Q: What does harmonic transition-state theory on optB88-vdW//rev-vdW-DF2 give for the reaction Ru(acac)2(CO)2* → Ru(CH3C(O)CHC(CH2)O)(acac)(CO)2* + H* on Ru(0001) (acac: acetylacetonate) (remark: the same calculation in rev-vdW-DF2 missed its lab check on barriers)?
A: The log10 k<sub>f</sub>(200 °C) in s⁻¹ is 13.0, the log10 k<sub>f</sub>(300 °C) in s⁻¹ is 13.0, the log10 k<sub>f</sub>(400 °C) in s⁻¹ is 13.0, the log10 k<sub>b</sub> (s⁻¹ per site, unit coverages) at 300 °C is -1.2 and the log10 of the reactive sticking coefficient at 300 °C is 0.0.